Calculated properties

- Rh$_{2}$Cu [P-3m1]: r²SCAN shear modulus 110 GPa, Young's modulus 286 GPa
- TaGe(110) surface [P2$_{1}$3]: GGA-PBEsol work function 4.72 eV